Compound & Symmetry & System & Method & Calculated max. energy gap near E$_F$ [eV] & Calculated E$_{gap}$ (HOMO-LUMO) [eV] \\
\hline
Mg3InAlN4 & Cc & - & BEEF-vdW & 1.336 & 1.336 \\
BaPtS$_6$ & P$\bar{1}$ & neutral missing sulfur atom (VS) (next to 1 Pt and 1 S), calculated in a cell of 24 atoms & DFT-PBEsol & 1.004 & 1.004 \\
Sc2GaAlN4 & P2/m & Cd substituting for Al, 1 in 4 & DFT (r2SCAN) & 1.745 & 0.000 \\
GaAl5N4P2 & Cm & neutral P vacancy (site 2 of 2), 24-atom cell & hybrid DFT (HSE06) & 0.850 & 0.000 \\